First-principles data

At the r2SCAN + Kubo-Greenwood on PBEsol geometries level, randomly placed W atoms on Al sites in Al3Sc (Pm-3m) (5.8 per 100 lattice sites, or 8% of the Al sites, atoms at rest, averaged over directions) shows a residual (zero-temperature) resistivity of 122 micro-ohm cm and a ρ_res/c (c = defect concentration) of 21 μΩ cm per % of sites. According to LDA + Kubo-Greenwood on PBEsol geometries, random substitution of silicon by zinc in Si2Ti (Fddd) (mean over directions with stationary atoms, defect-to-lattice-site ratio 11.9:100, or 18% of the silicon positions) has a residual (zero-temperature) resistivity of 63.9 micro-ohm cm and a ρ_res/c (c = defect concentration) of 5.4 μΩ cm per % of sites.